Computed values

TiB4 (titanium boride) (space group Immm, No. 71) by DFT-PBE => net magnetic moment μ 0.00 μ_B/atom